{"compound": "amorphous C79H10N6Si5 at 2.751 g/cm³", "method": "r²SCAN+rVV10", "remark": "a learned potential made the glass", "Young's modulus [GPa]": 398, "⟨CN⟩": 3.41, "mean nearest-neighbour bond distance [Å]": 1.526, "formation energy E_f [eV atom⁻¹]": 0.415, "mean normal stress (positive in compression) [GPa]": 9.7}
{"compound": "B₄₅N₄₀H₁₅ glass (2.411 g/cc)", "method": "r²SCAN+rVV10", "remark": "a learned potential made the glass", "Young's modulus [GPa]": 255, "⟨CN⟩": 3.42, "mean nearest-neighbour bond distance [Å]": 1.508, "formation energy E_f [eV atom⁻¹]": -0.725, "mean normal stress (positive in compression) [GPa]": 3.4}
{"compound": "Si₄₅N₅₅ glass (2.714 g/cc)", "method": "r²SCAN+rVV10", "remark": "a learned potential made the glass", "Young's modulus [GPa]": 225, "mean nearest-neighbour bond distance [Å]": 1.785, "formation energy E_f [eV atom⁻¹]": -0.963, "mean normal stress (positive in compression) [GPa]": -8.2}
{"compound": "Si₁₀B₅₀C₃₅H₅ glass (2.296 g/cc)", "method": "r²SCAN+rVV10", "remark": "a learned potential made the glass", "Young's modulus [GPa]": 255, "mean nearest-neighbour bond distance [Å]": 1.713, "formation energy E_f [eV atom⁻¹]": 0.231, "mean normal stress (positive in compression) [GPa]": -3.2}